First-principles data

tetragonal LaBiO₂Cl₂ in P4mm; SCAN; calculated Eg^dir 3.064 eV
Be4CdZn3Se8 in P3m1; DFT (r2SCAN); wavenumber of the lowest-lying optical phonon at the Brillouin zone centre (negative if imaginary) 27.25 cm⁻¹; average lattice thermal conductivity at 300 K 10.27 W m-1 K-1; κ_lat ⊥ c at 300 K 12.44 W m-1 K-1; c-axis phonon thermal conductivity κph at T = 300 K 5.923 W m-1 K-1; lattice thermal conductivity (κxx + κyy + κzz)/3 at 300 K with one isotope per element 10.96 W m-1 K-1
orthorhombic Cs₂ZnO₂ in Ibam; DD-RSH-CAM; calculated energy band gap 5.00 eV
anti-CdI2-type dititanium oxide, +1.5% [11-20]/[1-100] shear strain; BEEF-vdW; wavenumber of the lowest-lying optical phonon at the Brillouin zone centre (negative if imaginary) 154.8 cm⁻¹